First-principles data

| formula | system | functional | remark | infrared intensity (per cell, field normal to the surface) [km/mol] |
|---|---|---|---|---|
| α-cristobalite SiO2(101) surface with 4.9 single silanol groups per nm² | band of the Si-O stretch of O bonded to Mo and Si (mixed with the Mo-O stretch of O bonded to Mo and Si; one mode per cell) at the reacting site after the step O-MoCl4* + BEt3 → O-MoEtCl3* + BEt2Cl (earlier: MoCl5 binds at O-H and loses Cl as HCl), cell area 1.6 nm² | rev-vdW-DF2 | not checked against measurements; the product may have lower forms | 460 |